Simulation summary

formula	symmetry	system	method	remark	result
oxidative attack of H2O2 on the Ge–Si bond of the GeH(SiH3)F–SiH3 cluster model of SiGe in water	-	with 3 extra water molecules treated explicitly, 1 mol L⁻¹ etchant, oxidation via a multistep mechanism	r2SCAN-D4/SMD//B3LYP-D4	this method missed its lab check; the change with temperature is unreliable; ωB97M-V's barriers for Ge and SiGe are far above those from measured etch rates	log10(k_Eyring/s⁻¹) per bond at 80 °C with 1 mol/L etchant -1.4
non-crystalline In–Ga–Zn oxide with [In]:[Ga]:[Zn] = 2:1:3	-	Ga atom (with a share of the trapped electrons; neighbours O at 1.86, 1.90 and 1.98 Å; nearest metal In at 2.62 Å; 3.84 Å from the defect) at interstitial H (charge -1; as a hydroxyl; nearest metals Zn at 2.4 Å, Zn at 2.5 Å, In at 2.6 Å, In at 2.6 Å and In at 2.7 Å)	HSE06 ΔSCF on r2SCAN geometries	not checked against measurements; a learned potential made the glass; metals trap two of the electrons, and in HSE06 such forms are almost never as stable as charge +1; includes a lasting rearrangement of the glass; without the cell's charged background, about 0.2 eV higher per unit of positive charge	Ga 2p core-level binding energy shift relative to the Ga average in the defect-free film -0.25 eV
gaseous ZrO(OH)	-	name: hydroxooxozirconium	B2GP-PLYP-D3(BJ)//ωB97X-D3(BJ)	not checked against measurements	IP_vert 6.69 eV; AIE 6.67 eV; electron affinity (vertical) 1.11 eV; adiabatic EA 1.19 eV; anion vertical detachment energy 1.20 eV
tetragonal TiAl3	I4/mmm	nitrogen interstitial defect, N2 partial pressure of 1 bar, provided no compound precipitates	PBEsol on rescaled r2SCAN geometries	not checked against measurements; beyond the dilute limit, so only a formal value	base-10 logarithm of the solid solubility of nitrogen at 100 °C in atoms per matrix atom 10.1; base-10 logarithm of the solid solubility of nitrogen at 400 °C in atoms per matrix atom 3.6; base-10 logarithm of the solid solubility of nitrogen at 800 °C in atoms per matrix atom 0.6
zinc-blende GaSb	F-43m	H on Sb's site, charge -2, H relaxed off the site, like an interstitial beside a vacancy, no free-carrier scattering	HSE06 (partly with r2SCAN force constants) + T-matrix and Boltzmann transport	the same calculation in r2SCAN missed its lab check on dopants that give free carriers; the defect's scattering is probably a little low; from a small supercell, whose images affect the defect strongly; rough, as an atom is too loosely held to be harmonic	κ_lat(300 K) at a defect concentration of 1×10¹⁷ cm⁻³ 40.1 W/(m·K); lattice thermal conductivity κL (300 K, 1e18 defects/cm³) 35.4 W/(m·K); 300 K lattice thermal conductivity at a defect density of 1E19 cm-3 22.5 W/(m·K); κ_latt(300 K) at a defect concentration of 1×10²⁰ cm⁻³ 9.14 W/(m·K)
tetragonal WSi2	I4/mmm	indium interstitial defect	r²SCAN	not checked against measurements; may not be converged with the cell's size; a lower, disordered structure isn't counted; it pushes an atom of Si off its site	dissolution energy of In, referenced to bulk In 8.35 eV
clean Si(001)-(2×1) under −3.0% biaxial strain	-	reaction Ge (adatom) + Si (top layer) → Ge (top layer) + Si (adatom) (an adatom's exchange into the top layer), 2.22 nm² surface cell	rev-vdW-DF2//r2SCAN+rVV10	not checked against measurements; a spin crossing wasn't calculated; a structure isn't fully relaxed; its electronic state is in doubt	forward reaction barrier, Ea,fwd 1.21 eV; activation energy of the reverse reaction 0.88 eV
non-crystalline In–Ga–Zn oxide with [In]:[Ga]:[Zn] = 4:1:1	-	O atom (bonded to 2 In, 1 Ga and 1 Zn; 3.48 Å from the defect) at interstitial H (charge -1; as a hydroxyl; nearest metals Zn at 2.2 Å, In at 2.4 Å, In at 2.6 Å, Ga at 2.7 Å and Zn at 3.2 Å)	r²SCAN	not checked against measurements; a learned potential made the glass; the structure isn't a minimum in HSE06; metals trap two of the electrons, and in HSE06 such forms are almost never as stable as charge +1; includes a lasting rearrangement of the glass; without the cell's charged background, about 0.2 eV higher per unit of positive charge; with the core hole its sign may differ	initial-state ΔBE(O 1s) vs. the O mean in the defect-free film 0.33 eV; ΔEB(O 1s, initial state) with respect to the same site in the defect-free cell -0.04 eV